C [Fd-3m], Ni on C's site, charge +2, no free-carrier scattering, 1e20 defects/cm³ by r2SCAN + T-matrix and Boltzmann transport (remark: this method missed its lab check on dopants that give free carriers) -> average phonon-defect relaxation rate 1/τ at 4 THz, mass mismatch only 0.82 ns⁻¹, average phonon-defect relaxation rate 1/τ at 6 THz, mass mismatch only 6.3 ns⁻¹, average phonon-defect relaxation rate 1/τ at 8 THz, mass mismatch only 41 ns⁻¹, average phonon-defect relaxation rate 1/τ at 12 THz, mass mismatch only 350 ns⁻¹, average phonon-defect relaxation rate 1/τ at 16 THz, mass mismatch only 87 ns⁻¹, average phonon-defect relaxation rate 1/τ at 24 THz, mass mismatch only 74 ns⁻¹
alpha-Ga2O3, Cl_O, [defect] = 1×10²⁰ cm⁻³, q = +1, ignoring scattering from mobile carriers by HSE06 (partly with r2SCAN force constants) + T-matrix and Boltzmann transport (remark: the same calculation in r2SCAN missed its lab check on dopants that give free carriers) -> average phonon-defect relaxation rate 1/τ at 1.5 THz, mass mismatch only 0.018 ns⁻¹, average phonon-defect relaxation rate 1/τ at 2 THz, mass mismatch only 0.056 ns⁻¹, average phonon-defect relaxation rate 1/τ at 3 THz, mass mismatch only 0.28 ns⁻¹, average phonon-defect relaxation rate 1/τ at 4 THz, mass mismatch only 0.60 ns⁻¹, average phonon-defect relaxation rate 1/τ at 6 THz, mass mismatch only 0.88 ns⁻¹, average phonon-defect relaxation rate 1/τ at 8 THz, mass mismatch only 12 ns⁻¹
cubic ZnSe, Ge_Zn, [defect] = 1×10²⁰ cm⁻³, q = +2, ignoring scattering from mobile carriers by PBEsol (partly with r2SCAN force constants) + T-matrix and Boltzmann transport (remark: the same calculation in r2SCAN missed its lab check on dopants that give free carriers; the change in the bonds probably reaches beyond the atoms calculated) -> average phonon-defect relaxation rate 1/τ at 0.5 THz, mass mismatch only 0.00025 ns⁻¹, average phonon-defect relaxation rate 1/τ at 1 THz, mass mismatch only 0.0063 ns⁻¹, average phonon-defect relaxation rate 1/τ at 1.5 THz, mass mismatch only 0.091 ns⁻¹, average phonon-defect relaxation rate 1/τ at 2 THz, mass mismatch only 0.56 ns⁻¹, average phonon-defect relaxation rate 1/τ at 3 THz, mass mismatch only 0.35 ns⁻¹
bixbyite In2O3 [Ia-3, cubic], Au_In, In position of site symmetry S6, charge state 0, defect density 1E20/cm³ by PBEsol (partly with r2SCAN force constants) + T-matrix and Boltzmann transport (remark: the same calculation in r2SCAN missed its lab check) -> average phonon-defect relaxation rate 1/τ at 0.5 THz, mass mismatch only 0.0090 ns⁻¹, average phonon-defect relaxation rate 1/τ at 1 THz, mass mismatch only 0.17 ns⁻¹, average phonon-defect relaxation rate 1/τ at 1.5 THz, mass mismatch only 1.2 ns⁻¹, average phonon-defect relaxation rate 1/τ at 2 THz, mass mismatch only 7.2 ns⁻¹, average phonon-defect relaxation rate 1/τ at 3 THz, mass mismatch only 30 ns⁻¹, average phonon-defect relaxation rate 1/τ at 4 THz, mass mismatch only 27 ns⁻¹
AlSb [F-43m], La on Al's site, neutral, La relaxed off the site, like an interstitial beside a vacancy, 1e20 defects/cm³ by r2SCAN + T-matrix and Boltzmann transport (remark: this method missed its lab check; rough, as an atom is too loosely held to be harmonic) -> average phonon-defect relaxation rate 1/τ at 0.5 THz, mass mismatch only 0.063 ns⁻¹, average phonon-defect relaxation rate 1/τ at 1 THz, mass mismatch only 1.9 ns⁻¹, average phonon-defect relaxation rate 1/τ at 1.5 THz, mass mismatch only 44 ns⁻¹, average phonon-defect relaxation rate 1/τ at 2 THz, mass mismatch only 39 ns⁻¹, average phonon-defect relaxation rate 1/τ at 3 THz, mass mismatch only 20 ns⁻¹
diamond-cubic Ge [Fd-3m], Sr on Ge's site, charge -2, Sr relaxed off the site, like an interstitial beside a vacancy, no free-carrier scattering, 1e20 defects/cm³ by r2SCAN + T-matrix and Boltzmann transport (remark: this method missed its lab check on dopants that give free carriers; rough, as an atom is too loosely held to be harmonic) -> average phonon-defect relaxation rate 1/τ at 0.5 THz, mass mismatch only 0.00047 ns⁻¹, average phonon-defect relaxation rate 1/τ at 1 THz, mass mismatch only 0.0088 ns⁻¹, average phonon-defect relaxation rate 1/τ at 1.5 THz, mass mismatch only 0.067 ns⁻¹, average phonon-defect relaxation rate 1/τ at 2 THz, mass mismatch only 0.61 ns⁻¹, average phonon-defect relaxation rate 1/τ at 3 THz, mass mismatch only 1.2 ns⁻¹, average phonon-defect relaxation rate 1/τ at 4 THz, mass mismatch only 0.48 ns⁻¹
ZnInGaO4 [R3m, rhombohedral], Sr_Zn, modeled as ordered, uncharged defects at 1E20/cm³ by r2SCAN + T-matrix and Boltzmann transport (remark: this method missed its lab check; the real, disordered material conducts heat much less well) -> average phonon-defect relaxation rate 1/τ at 0.5 THz, mass mismatch only 0.00063 ns⁻¹, average phonon-defect relaxation rate 1/τ at 1 THz, mass mismatch only 0.012 ns⁻¹, average phonon-defect relaxation rate 1/τ at 1.5 THz, mass mismatch only 0.077 ns⁻¹, average phonon-defect relaxation rate 1/τ at 2 THz, mass mismatch only 0.36 ns⁻¹, average phonon-defect relaxation rate 1/τ at 3 THz, mass mismatch only 4.9 ns⁻¹, average phonon-defect relaxation rate 1/τ at 4 THz, mass mismatch only 13 ns⁻¹
w-InN, In-site vanadium, [defect] = 1×10²⁰ cm⁻³, q = +2, ignoring scattering from mobile carriers by r2SCAN + T-matrix and Boltzmann transport (remark: this method missed its lab check on dopants that give free carriers; the change in the bonds probably reaches beyond the atoms calculated) -> average phonon-defect relaxation rate 1/τ at 0.5 THz, mass mismatch only 0.0061 ns⁻¹, average phonon-defect relaxation rate 1/τ at 1 THz, mass mismatch only 0.095 ns⁻¹, average phonon-defect relaxation rate 1/τ at 1.5 THz, mass mismatch only 0.46 ns⁻¹, average phonon-defect relaxation rate 1/τ at 2 THz, mass mismatch only 1.5 ns⁻¹, average phonon-defect relaxation rate 1/τ at 3 THz, mass mismatch only 14 ns⁻¹, average phonon-defect relaxation rate 1/τ at 4 THz, mass mismatch only 36 ns⁻¹